Computed values

r2SCAN meta-GGA run on Ba₂Hf₇O₁₆ (space group R3̄, rhombohedral) finished: single-crystal elastic constant C15 = 12.7 GPa
r²SCAN+rVV10 run on HgGeSe (space group P3m1, trigonal) finished: single-crystal elastic constant C11 = 54.2 GPa, single-crystal elastic constant C12 = 16.2 GPa, single-crystal elastic constant C13 = 16.9 GPa, single-crystal elastic constant C33 = 20.9 GPa, single-crystal elastic constant C44 = 2.2 GPa, single-crystal elastic constant C14 = -3.4 GPa
r2SCAN meta-GGA run on Ag₃V₄S₈ (space group Cm, monoclinic) finished: single-crystal elastic constant C44 = 14.2 GPa, single-crystal elastic constant C55 = 16.5 GPa, single-crystal elastic constant C66 = 47.7 GPa, single-crystal elastic constant C15 = -3.8 GPa, single-crystal elastic constant C25 = 0.8 GPa, single-crystal elastic constant C35 = -7.3 GPa
r2SCAN meta-GGA run on Mn₂Ni₉Sb (space group P4/mmm, tetragonal) finished: single-crystal elastic constant C11 = 267 GPa, single-crystal elastic constant C12 = 145 GPa, single-crystal elastic constant C13 = 145 GPa, single-crystal elastic constant C33 = 255 GPa, single-crystal elastic constant C44 = 120 GPa, single-crystal elastic constant C66 = 124 GPa
r2SCAN meta-GGA run on Ba3Zn2In3 (space group Cmcm) finished: single-crystal elastic constant C11 = 51.6 GPa, single-crystal elastic constant C12 = 25.1 GPa, single-crystal elastic constant C13 = 12.2 GPa, single-crystal elastic constant C22 = 44.6 GPa, single-crystal elastic constant C23 = 16.4 GPa, single-crystal elastic constant C33 = 65.5 GPa
r2SCAN meta-GGA run on Pd2Pt4In2B (space group I4/mmm) finished: single-crystal elastic constant C11 = 298 GPa, single-crystal elastic constant C12 = 152 GPa, single-crystal elastic constant C13 = 153 GPa, single-crystal elastic constant C33 = 257 GPa, single-crystal elastic constant C44 = 12.3 GPa, single-crystal elastic constant C66 = 32.7 GPa
r2SCAN meta-GGA run on Ba₃Mg₂Zn₄ (space group C2/m, monoclinic) finished: single-crystal elastic constant C11 = 46.8 GPa, single-crystal elastic constant C12 = 10.5 GPa, single-crystal elastic constant C13 = 19.6 GPa, single-crystal elastic constant C22 = 59.7 GPa, single-crystal elastic constant C23 = 15.4 GPa, single-crystal elastic constant C33 = 38.4 GPa
r2SCAN meta-GGA run on CaNiCu11 (space group C2/m) finished: single-crystal elastic constant C44 = 80.5 GPa, single-crystal elastic constant C55 = 45.5 GPa, single-crystal elastic constant C66 = 38.2 GPa, single-crystal elastic constant C15 = -3.5 GPa, single-crystal elastic constant C25 = -2.0 GPa, single-crystal elastic constant C35 = -0.8 GPa